DFT results

ωB97M-V/C-PCM//B3LYP-D4 predicts that water-induced Si–O bond scission in aqueous Si(OSiH3)F2-OSiH3 (a molecular model of SiO2) (competing associative path, not the lowest found, 3 extra explicit waters, pure water) (remark: this method missed its lab check) has a Gibbs energy barrier at 25 °C (largest rise from the reactants or any minimum reached first) of 57.0 kJ/mol. HSE06 gives a Zn–N defect pair (Zn_Ga–N_O) in IGZO (InGaZnO4) [No. 10] (Ga and Zn ordered in rows, charge +1, spin 1/2, on the O site with 2 Ga and 2 Zn at a mean 1.99 Å, about Cs symmetry, nucleus: In with 6 O at 2.11 to 2.21 Å, 2.97 Å from the atom with the most spin) (remark: this charge is never the stable one; the isotropic part lacks core polarization) an isotropic ¹¹⁵In hyperfine coupling a of -37.8 MHz and an axial ¹¹⁵In hyperfine coupling b (A∥ = a + 2b) of -0.85 MHz. r²SCAN+rVV10 on rescaled rev-vdW-DF2 geometries predicts that one Ru-for-Al substitution 5.3 Å deep in Al3Ta(110) with Al termination (remark: the same calculation in rev-vdW-DF2 missed its lab check on pure metals) has a substitution energy (Ru taken from solid Ru, Al returned to solid Al) of 0.90 eV. RPBE//rev-vdW-DF2 predicts that CHNH2* on ScSi(010) (Sc/Si termination, cell with c < a < b) (remark: the same calculation in rev-vdW-DF2 missed its lab check) has a formation energy (against CH4(g), NH3(g) and H2(g)) of 2.14 eV. r²SCAN on r²SCAN+rVV10 geometries predicts that a surface Al atom (bonded to 3 O, and to F of the adsorbate; 0.4 Å above the adsorbate-free surface's top heavy atom; one of 2 alike) beside reacted NF3 (split into NO (with O from the slab, with no bond to the surface) and 3 × F (on Al)) on bare α-Al2O3(0001) (coverage 0.73 per nm²) (remark: other products may be lower) has a Bader charge of Al (ground state) of 2.49 e, a Bader charge of Al (with the core hole, counting its charge) of 3.00 e and a range of the initial-state Al 2p3/2 shifts over the like atoms (highest less lowest) of 0.26 eV. r²SCAN + T-matrix and Boltzmann transport predicts that Ca replacing In in zinc-blende indium arsenide [No. 216] (-1 charge state, excluding phonon scattering by free carriers) (remark: this method missed its lab check on dopants that give free carriers; the defect's scattering is probably a little low; the host's gap nearly or wholly closes in this functional) has a threshold defect concentration (lowering the lattice thermal conductivity at 300 K by 10%) of 3.9e+18 cm⁻³ and a threshold defect concentration (lowering the lattice thermal conductivity at 300 K by 50%) of 8.2e+19 cm⁻³. HSE06-D3//r²SCAN+rVV10 predicts that adsorbed O3 on alpha-cristobalite SiO2(101), 4.9 single SiOH/nm² (undissociated, 0.61 molecules/nm²) (remark: the same calculation in r2SCAN+rVV10 missed its lab check) has an adsorption energy (negative if bound) of -0.25 eV. transition-state theory on optB88-vdW//r²SCAN+rVV10 gives the reaction BuSH → SBu* + H* (by S-H scission; BuSH = butanethiol) on hydroxylated wurtzite ZnO(0001) (5.6 bridging OH/nm²) (at a gas pressure of 10 Pa, in a 1.08 nm² simulation cell) (remark: r2SCAN+rVV10 missed its lab check on sticking probabilities; includes a rearrangement of the surface; no saddle was found; other bonds change too; the polar slab has an unscreened field; the product can fall back, so it assumes a further step that takes 1 s) a log10 of the net rate per site in s⁻¹, ignoring competing reactions (150 °C) of 4.4, a log10 of the net rate per site in s⁻¹, ignoring competing reactions (250 °C) of 3.4, a log10 of the net rate per site in s⁻¹, ignoring competing reactions (350 °C) of 0.7 and a log10 of the net rate per site in s⁻¹, ignoring competing reactions (450 °C) of -1.3. r2SCAN gives an O atom (bonded to 2 In, 1 Ga and 1 Zn; to 3 In and 1 Ga without the defect; 2.42 Å from the defect) at an O vacancy (charge +2; the missing O was bonded to 2 In and 2 Ga; nearest metals Ga at 2.2 Å, In at 2.3 Å, In at 2.5 Å, Ga at 2.8 Å and Zn at 3.3 Å) in a-InGaZnO (In:Ga:Zn = 4:1:1) (remark: such values missed their lab check; a learned potential made the glass; includes a lasting rearrangement of the glass) a quadrupole coupling C_Q of ¹⁷O of 2.60 MHz and a field-gradient asymmetry η of 0.40. RPBE predicts that Ti at the Σ17 (530)[001] symmetric tilt grain boundary in bcc Mo (one solute atom per 0.87 nm²) (remark: only its sign in r2SCAN was checked against measurements) has a Rice-Wang change in the work of separation per solute atom (negative if embrittling) (solute at its most stable site on either fracture surface) of -0.33 eV. HSE06 ΔSCF on r²SCAN geometries gives interstitial H next to interstitial O in monoclinic ZrO2 [P21/c] (charge -1, atom: O with 1 H at 0.97 Å, 3 Zr at 2.19 to 2.38 Å and 6 O at 2.32 to 2.65 Å, part of the defect) (remark: such values missed their lab check) a core-level O 1s binding-energy shift (relative to the mean over O's sites in the perfect crystal) of 0.82 eV. B3LYP-D4/C-PCM predicts that the first intermediate in the aqueous cleavage of the Si-O bond of SiF2-O in the ring SiF2O(SiH2O)3 (a cluster model of SiO2) by acid hydrolysis with H3O⁺ (3 further explicit waters, etchant at 1 mol/L, associative path; at this point: adduct) has a Si-O distance (bond to the leaving group) of 1.664 Å.